First-principles data

Within r²SCAN, LaYAl2O6 in Imm2, orthorhombic (at 12 GPa) is found to have a m_e* of 0.71 m_0.

Within PBEsol+U+SOC, YUO4 in P4/mmm, tetragonal (biaxial ε_∥ = +0.8%, (001) plane) is found to have a total magnetic moment per atom of 0.12 μB/atom.

MnPt6Ni5 in Immm, orthorhombic was studied in GGA-PBEsol (remark: doubtful: two programs disagree under PBEsol), where its total magnetic moment per atom equals 0.66 μB/atom.

CsHSe in P21/m, monoclinic was studied in PBEsol+D4, where its static dielectric constant κ equals 6.4.

Within PET-OMAD-S (machine-learned potential), AgRu2Al3In in Amm2, orthorhombic is found to have a formation energy per atom of -0.19 eV atom⁻¹.

Within B3PW91, SrMoO4 in I41/amd, tetragonal is found to have a computed minimum direct band gap of 5.851 eV.

Within PET-OMat-S (machine-learned potential), Fe3Al2 in Fdd2, orthorhombic is found to have a min. optical phonon freq. at Γ (imag. as negative) of 56.89 cm-1.

Within GW (G₀W₀@r2SCAN), Cd4Zn2S3Te3 in Cm, monoclinic (biaxial ε_∥ = +1%, (001) plane) is found to have a computed minimum direct band gap of 1.157 eV.